DFT-HSE06 gives a gallium-on-nitrogen antisite (GaN) in alpha-GaN (charge -1, spin 1/2, about Cs symmetry, nucleus: Ga with 3 N at 1.97 to 1.98 Å and 1 Ga at 2.20 Å, 2.2 Å from the atom with the most spin) a ⁶⁹Ga quadrupole coupling constant of -28.0 MHz, a η of 0.25, a local spin population from Voronoi analysis of 0.012 electrons, a s contribution to the site's PAW-sphere spin magnetisation of -0.002 electrons and a N<sub>d</sub>↑ − N<sub>d</sub>↓ in the atom's PAW sphere of 0.005 electrons.